Relaxed structures from a DFT study of Mo on Al's site in Al7BN8 (Cm)

They can include metastable forms and reference structures, such as a clean host or a free molecule. Learned potentials proposed many of the starting structures, and made any amorphous part.

A periodic cell (Al41B6MoN48, charge -1, atomic moments summing to 1.7 μB), relaxed in r2SCAN with forces of up to 0.23 eV/Å left:
96
Lattice="9.7657 0 0.0055 4.8829 -9.1373 0.0027 -0.0177 0 -10.5579" pbc="T T T"
Al 4.961 -6.124 -10.513
N 12.844 -6.114 -10.531
Al 4.87 -3.072 -10.549
N 7.994 -3.07 -10.53
Al 9.865 -3.06 -10.541
Al 9.734 -0.007 -10.542
Al 7.375 -4.637 -9.65
N 5.438 -7.652 -9.612
N 10.27 -7.622 -9.628
Al 12.201 -7.599 -9.629
Al 2.461 -4.617 -9.644
N 5.476 -4.576 -9.647
N 10.347 -4.606 -9.644
N 5.486 -1.573 -9.632
Al 7.365 -1.577 -9.644
Al 2.472 -1.514 -9.648
N 10.362 -1.51 -9.637
Mo 7.585 -7.601 -9.46
Al 4.949 -4.588 -7.865
Al 9.781 -4.577 -7.872
Al 4.929 -1.517 -7.858
Al 9.817 -1.546 -7.857
Al 4.933 -7.615 -7.842
Al 9.82 -7.609 -7.792
N 12.766 -7.491 -7.788
N 3.024 -4.717 -7.805
N 7.881 -4.348 -7.776
N 7.907 -1.614 -7.82
N 3.015 -1.428 -7.794
N 7.927 -7.856 -7.498
N 5.534 -6.097 -6.994
Al 7.39 -6.051 -7.019
N 10.58 -6.084 -7
B 12.209 -6.098 -6.993
Al 2.478 -3.076 -6.99
N 10.405 -3.063 -7.005
N 5.671 -3.039 -7.025
B 7.33 -3.01 -7.013
N 0.789 -0.027 -6.988
N 5.527 -0.015 -6.978
Al 7.362 -0.006 -6.978
B 2.418 -0.04 -6.911
N 7.839 -2.999 -5.48
N 12.749 -6.115 -5.402
Al 4.879 -6.104 -5.282
N 7.997 -6.066 -5.253
Al 9.873 -6.085 -5.25
N 3.127 -3.066 -5.267
Al 4.998 -3.053 -5.267
Al 9.736 -3.074 -5.284
N 2.943 -0.067 -5.321
Al 4.846 -0.025 -5.265
Al 0.092 -0.027 -5.248
N 7.987 -0.002 -5.246
N 5.472 -7.61 -4.364
Al 7.349 -7.585 -4.395
N 10.336 -7.648 -4.356
Al 12.223 -7.649 -4.37
Al 2.52 -4.563 -4.376
N 5.488 -4.603 -4.368
N 10.435 -4.556 -4.393
Al 7.379 -4.521 -4.426
N 5.488 -1.516 -4.353
Al 7.369 -1.505 -4.356
Al 2.457 -1.612 -4.347
N 10.338 -1.578 -4.344
N 8.059 -4.255 -2.787
Al 4.893 -7.682 -2.603
Al 9.806 -7.595 -2.574
Al 4.993 -4.584 -2.579
Al 9.84 -4.522 -2.628
Al 4.947 -1.557 -2.58
Al 9.794 -1.55 -2.567
N 12.766 -7.73 -2.529
N 7.86 -7.548 -2.53
N 3.066 -4.474 -2.523
N 3.034 -1.708 -2.534
N 7.888 -1.307 -2.496
N 10.573 -9.133 -1.759
B 12.204 -9.129 -1.753
N 5.672 -6.184 -1.741
N 10.393 -6.072 -1.738
Al 12.236 -6.089 -1.707
B 2.461 -3.057 -1.713
N 5.541 -3.061 -1.706
Al 7.391 -2.985 -1.717
N 10.626 -3.045 -1.721
Al 2.464 -0.086 -1.737
N 0.629 -0.03 -1.721
B 7.184 -6.461 -1.616
N 7.845 -6.009 -0.396
N 12.721 -9.135 -0.104
N 2.99 -3.074 -0.108
N 3.19 -0.104 -0.082
Al 9.707 -6.08 -0.015
Al 5.039 -0.051 -0.011
